First-principles data

With HSE06, we obtain for MnCoNi2Te8 (C2/m) (remark: not the ground state; doubtful: it includes the strain energy of another functional's geometry) an enthalpy of mixing ΔH<sub>mix</sub> from the P2/m end members CoNiTe<sub>4</sub> and MnNiTe<sub>4</sub> of 12.51 meV per atom.